Calculated properties

When tetragonal Fe$_{3}$PtNi (P4mm) is calculated with PET-OMat-S (machine-learned potential), the G$_{H}$ is 65.25 GPa, the aggregate Young's modulus Y (VRH) is 174.8 GPa, the elastic stiffness coefficient c$_{11}$ is 277.4 GPa, the elastic stiffness coefficient c$_{12}$ is 100.2 GPa, the elastic stiffness coefficient c$_{13}$ is 162.7 GPa and the elastic stiffness coefficient c$_{33}$ is 224.9 GPa.
When zinc-blende aluminium phosphide is calculated with GGA-PBE, the G$_{H}$ is 47.38 GPa, the aggregate Young's modulus Y (VRH) is 119.1 GPa, the elastic stiffness coefficient c$_{11}$ is 124.9 GPa, the elastic stiffness coefficient c$_{12}$ is 60.26 GPa and the elastic stiffness coefficient c$_{44}$ is 61.25 GPa.
We ran r²SCAN on antiperovskite Ca3PbO (Pm-3m) and found that its G$_{H}$ is 50.06 GPa, its aggregate Young's modulus Y (VRH) is 116.6 GPa, its elastic stiffness coefficient c$_{11}$ is 117.3 GPa, its elastic stiffness coefficient c$_{12}$ is 28.37 GPa and its elastic stiffness coefficient c$_{44}$ is 54.18 GPa.
When Co2CuAl2 (R3m) is calculated with EAM (force field), the G$_{H}$ is 34.99 GPa, the aggregate Young's modulus Y (VRH) is 92.26 GPa, the elastic stiffness coefficient c$_{11}$ is 135.3 GPa, the elastic stiffness coefficient c$_{12}$ is 59.65 GPa, the elastic stiffness coefficient c$_{13}$ is 53.07 GPa and the elastic stiffness coefficient c$_{33}$ is 161.2 GPa.
We ran PET-OMAD-S (machine-learned potential) on cubic AgBr (silver(I) bromide) (F$\bar{4}$3m) and found that its G$_{H}$ is 4.20 GPa, its aggregate Young's modulus Y (VRH) is 12.12 GPa, its total energy with respect to the NaCl-type structure is 11.52 meV atom⁻¹, its VRH Poisson's ratio is 0.443, its speed of sound (longitudinal, polycrystalline) is 2.755 km/s and its transverse acoustic velocity v$_{T}$ in polycrystalline form is 0.883 km/s. As measured, AgBr (Fm-3m) has a Young's modulus of 25.3 GPa and a longitudinal speed of sound of 3.06 km/s (low temperature, LA phonon velocity near zone centre). As measured, AgBr (rock salt, Fm-3m) has a Poisson's ratio of 0.399 (single crystal, 300 K, Hill average of measured single-crystal constants, ultrasonic pulse). As measured, AgBr (rocksalt, Fm-3m) has a shear modulus of 9 GPa.
When monoclinic CoZn$_{2}$O$_{3}$ (Cm) is calculated with SevenNet-l3i5 (machine-learned potential), the G$_{H}$ is 29.44 GPa, the aggregate Young's modulus Y (VRH) is 81.52 GPa, the VRH Poisson's ratio is 0.385, the speed of sound (longitudinal, polycrystalline) is 5.442 km/s, the transverse acoustic velocity v$_{T}$ in polycrystalline form is 2.356 km/s and the Debye temperature Θ$_{D}$ from the average sound velocity is 342.3 K.
We ran PET-OMat-S (machine-learned potential) on corundum-type indium(III) sulfide and found that its G$_{H}$ is 21.90 GPa, its aggregate Young's modulus Y (VRH) is 59.50 GPa, its elastic stiffness coefficient c$_{11}$ is 111.6 GPa, its elastic stiffness coefficient c$_{12}$ is 63.30 GPa, its elastic stiffness coefficient c$_{13}$ is 45.64 GPa and its elastic stiffness coefficient c$_{33}$ is 101.2 GPa.
We ran MACE-MPA-0 (machine-learned potential) on tetragonal RuCoNiAl$_{3}$ (P4mm) and found that its G$_{H}$ is 100.5 GPa, its aggregate Young's modulus Y (VRH) is 253.7 GPa, its elastic stiffness coefficient c$_{11}$ is 284.1 GPa, its elastic stiffness coefficient c$_{12}$ is 132.0 GPa, its elastic stiffness coefficient c$_{13}$ is 117.4 GPa and its elastic stiffness coefficient c$_{33}$ is 302.2 GPa.
When GaInAsN (R3m) is calculated with PET-OMAD-S (machine-learned potential), the G$_{H}$ is 16.46 GPa, the aggregate Young's modulus Y (VRH) is 45.94 GPa, the elastic stiffness coefficient c$_{11}$ is 78.82 GPa, the elastic stiffness coefficient c$_{12}$ is 59.88 GPa, the elastic stiffness coefficient c$_{13}$ is 64.23 GPa and the elastic stiffness coefficient c$_{33}$ is 167.2 GPa.
We ran SevenNet-0 (machine-learned potential) on trigonal MoRhCo$_{2}$ (P3m1) and found that its G$_{H}$ is 38.48 GPa, its aggregate Young's modulus Y (VRH) is 107.8 GPa, its elastic stiffness coefficient c$_{11}$ is 271.3 GPa, its elastic stiffness coefficient c$_{12}$ is 225.0 GPa, its elastic stiffness coefficient c$_{13}$ is 95.17 GPa and its elastic stiffness coefficient c$_{33}$ is 279.0 GPa.
When wurtzite aluminum nitride is calculated with SevenNet-0+D3(BJ) (machine-learned potential), the G$_{H}$ is 101.4 GPa, the aggregate Young's modulus Y (VRH) is 260.1 GPa, the elastic stiffness coefficient c$_{11}$ is 349.7 GPa, the elastic stiffness coefficient c$_{12}$ is 155.6 GPa, the elastic stiffness coefficient c$_{13}$ is 115.6 GPa and the elastic stiffness coefficient c$_{33}$ is 326.7 GPa. Experimentally, AlN (P63mc) has a shear modulus of 126 GPa (ceramic, hot-pressed), a Young's modulus of 308 GPa (ceramic, 298 K, dense), a C11 of 411 GPa (wurtzite, single crystal, Brillouin scattering), a C12 of 149 GPa (wurtzite, 298 K), a C13 of 100 GPa (wurtzite, 300 K) and a C33 of 395 GPa (hexagonal, single crystal, 298 K).
When orthorhombic Nb$_{2}$RhGa (Pmmm) is calculated with PET-OMat-S (machine-learned potential), the G$_{H}$ is 68.26 GPa, the aggregate Young's modulus Y (VRH) is 181.0 GPa, the VRH Poisson's ratio is 0.326, the speed of sound (longitudinal, polycrystalline) is 5.371 km/s, the transverse acoustic velocity v$_{T}$ in polycrystalline form is 2.729 km/s and the Debye temperature Θ$_{D}$ from the average sound velocity is 359.6 K.
We ran PET-OMat-S (machine-learned potential) on InTe (P63/mmc) and found that its G$_{H}$ is 16.90 GPa, its aggregate Young's modulus Y (VRH) is 44.52 GPa, its total energy with respect to the NaCl-type structure is 29.35 meV atom⁻¹, its VRH Poisson's ratio is 0.317, its speed of sound (longitudinal, polycrystalline) is 3.144 km/s and its transverse acoustic velocity v$_{T}$ in polycrystalline form is 1.627 km/s.
We ran SevenNet-0 (machine-learned potential) on tetragonal Ag$_{2}$HgSiTe$_{4}$ (I$\bar{4}$2m) and found that its G$_{H}$ is 8.26 GPa, its aggregate Young's modulus Y (VRH) is 23.11 GPa, its elastic stiffness coefficient c$_{11}$ is 44.34 GPa, its elastic stiffness coefficient c$_{12}$ is 32.64 GPa, its elastic stiffness coefficient c$_{13}$ is 35.43 GPa and its elastic stiffness coefficient c$_{33}$ is 47.09 GPa.
When monoclinic W$_{2}$MoGeSi$_{5}$ (Cm) is calculated with PET-OMAD-S (machine-learned potential), the G$_{H}$ is 159.7 GPa and the aggregate Young's modulus Y (VRH) is 380.8 GPa.
We ran vdW-DF-cx on elpasolite Rb$_{2}$NaYF$_{6}$ and found that its G$_{H}$ is 22.27 GPa, its aggregate Young's modulus Y (VRH) is 55.47 GPa, its elastic stiffness coefficient c$_{11}$ is 77.22 GPa, its elastic stiffness coefficient c$_{12}$ is 15.86 GPa and its elastic stiffness coefficient c$_{44}$ is 17.93 GPa.